DFT results

orthorhombic indium aluminum phosphide (InAl$_5$P$_6$) [C222], neutral missing Al atom (site 3 of 3), 24-atom supercell / r²SCAN (remark: doubtful: the moment doesn't fit the electron count, so bands are partly filled on this k-mesh) / M$_{tot}$ per cell 1.667 μ_B / highest spin magnetic moment among all atomic sites 0.251 μ_B
cubic strontium titanium ruthenium oxide (Sr$_2$TiRuO$_6$) [Fm$\bar{3}$m], Ba incorporated on the Sr sublattice, 1 of 8 replaced / HISS / M$_{tot}$ per cell 8 μ_B / highest spin magnetic moment among all atomic sites 1.358 μ_B
trigonal Ru$_9$Ir$_5$ intermetallic [P3m1], Co incorporated on the Ru sublattice (site 4 of 9), doped with 11.1% cobalt / HSE (remark: doubtful) / M$_{tot}$ per cell 2.963 μ_B
GaAlBN3 [P21], neutral Ga vacancy, 36-atom cell / DFT-LDA / M$_{tot}$ per cell 2.999 μ_B / highest spin magnetic moment among all atomic sites 0.742 μ_B
orthorhombic indium gallium phosphide (In$_2$GaP$_3$) [Pmm2], neutral missing In atom (site 1 of 3), 24-atom supercell / GGA-PBEsol (remark: doubtful) / M$_{tot}$ per cell 0.126 μ_B / highest spin magnetic moment among all atomic sites 0.014 μ_B
tetragonal ScSi$_2$NbO$_8$ [I$\bar{4}$], neutral interstitial F, 48-atom supercell / r2SCAN+D3(BJ) / M$_{tot}$ per cell 1 μ_B / highest spin magnetic moment among all atomic sites 0.497 μ_B
orthorhombic indium gallium aluminum phosphide (In$_2$GaAl$_4$P$_7$) [Imm2], neutral Ga on the P site (next to 4 Al), 28-atom supercell / r²SCAN (remark: doubtful: the moment doesn't fit the electron count, so bands are partly filled on this k-mesh) / M$_{tot}$ per cell 1.778 μ_B / highest spin magnetic moment among all atomic sites 0.310 μ_B
orthorhombic scandium indium aluminum nitride (Sc$_3$In$_2$AlN$_6$) [Amm2], Pb incorporated on the In sublattice (site 2 of 2), doped with 25% lead / GGA-PBEsol (remark: doubtful) / M$_{tot}$ per cell 0.333 μ_B / highest spin magnetic moment among all atomic sites 0.056 μ_B
rhombohedral BaSrBiSbO$_6$ [R3], Ge incorporated on the Bi sublattice, 1 of 4 replaced / GGA-PBEsol (remark: doubtful) / M$_{tot}$ per cell 0.481 μ_B / highest spin magnetic moment among all atomic sites 0.091 μ_B
LaNbO4 [I41/a], Hf substituting for Nb, 25% Hf / AM05 / M$_{tot}$ per cell 0.986 μ_B / highest spin magnetic moment among all atomic sites 0.115 μ_B
hexagonal Bi$_2$Ge$_3$O$_9$ [P6$_3$/m], Mn incorporated on the Bi sublattice, 1 of 4 replaced / WC / M$_{tot}$ per cell 4 μ_B / highest spin magnetic moment among all atomic sites 3.475 μ_B
monoclinic strontium calcium sulfide (SrCa$_5$S$_6$) [C2/m], P incorporated on the S sublattice (site 2 of 2), 1 of 24 replaced / GGA-PBEsol / M$_{tot}$ per cell 1 μ_B
monoclinic tricalcium divanadate (Ca$_3$V$_2$O$_8$) [C2/m], Pd incorporated on the Ca sublattice (site 1 of 2), 1 of 12 replaced / r²SCAN / M$_{tot}$ per cell 2 μ_B / highest spin magnetic moment among all atomic sites 1.362 μ_B
zircon (ZrSiO$_4$), Na incorporated on the Si sublattice, 1 of 6 replaced / r2SCAN+D3(BJ)-ATM / M$_{tot}$ per cell 3 μ_B / highest spin magnetic moment among all atomic sites 0.873 μ_B
monoclinic fergusonite lutetium orthoniobate, Mn incorporated on the Nb sublattice, doped with 25% manganese / GGA-PBEsol / M$_{tot}$ per cell 2 μ_B / highest spin magnetic moment among all atomic sites 1.500 μ_B
cubic rubidium potassium mercury telluride (RbKHgTe) [F$\bar{4}$3m], Ba incorporated on the K sublattice, 1 of 8 replaced / r2SCAN+D3(BJ) (remark: doubtful) / M$_{tot}$ per cell 0.000 μ_B / highest spin magnetic moment among all atomic sites 0.000 μ_B